| crystal | symmetry | method | enthalpy of formation [eV/atom] |
|---|---|---|---|
| HfPSe | Immm | PET-OMat-S (machine-learned potential) | -1.1 |
| ScTi2FeO6 | R3 | r2SCAN meta-GGA | -3.0 |